Simulation summary

Compound, System, Theory, Remark, Result
gaseous MoEtCl3, name: trichloro(ethyl)molybdenum, ωB97M-V without VV10//ωB97X-D3(BJ), -, total dipole moment 2.11 D
the reaction BH2F* → BH2* + F* on Ru(0001), -, rev-vdW-DF2, this method missed its lab check, saddle-point energy with respect to the gaseous reactant -0.84 eV